According to PBEsol on HSE06 geometries, a complex of a substitutional Y impurity at the La site and a substitutional Y impurity at the La site in hexagonal lanthana (space group P-3m1) (charge -1, spin 1/2, about C1 symmetry, nucleus: La with 7 O at 2.34 to 2.93 Å, 3.79 Å from the atom with the most spin) (remark: the defect's images may have set the spin's place; the isotropic part lacks core polarization) has an isotropic hyperfine constant a_iso of ¹³⁹La of 6.55 MHz and a ¹³⁹La dipolar hyperfine term A_dip (A∥ = A_iso + 2A_dip) of 5.04 MHz.